With r2SCAN, we obtain for an In atom (with a share of the trapped electrons; neighbours O at 2.14, 2.18 and 2.24 Å; nearest metal Zn at 2.94 Å; 2.59 Å from the defect) at interstitial H (charge -1; as a hydroxyl; nearest metals Zn at 2.4 Å, In at 2.6 Å, In at 2.6 Å, Zn at 2.8 Å and In at 3.2 Å) in am-InGaZnO4 (remark: a learned potential made the glass; it may ionize in a larger cell; metals trap two of the electrons, and in HSE06 such forms are almost never as stable as charge +1; includes a lasting rearrangement of the glass) a gain of s electrons in the atom's sphere (relative to the same atom without the defect) of 0.25.